Simulation summary

Crystal, Space group, System, Functional, Remark, Result
Pt2TeSeS2, P3m1, 2 + 2 superlattice, r2SCAN+D3(BJ), -, formation energy -0.4 eV atom⁻¹
zinc metastannate (ZnSnO3), -, nanosheet, BEEF-vdW, doubtful, workfunction 5.7 eV
C1 Mg1 Mo1 Zr1, No. 186, -, OFR2, -, mean density of states in a window of roughly ±0.4 eV centred on EF 0.724 states/eV per atom
As1 Ga4 N2 P1, No. 38, -, MS1, -, V/N 16 Å^3/atom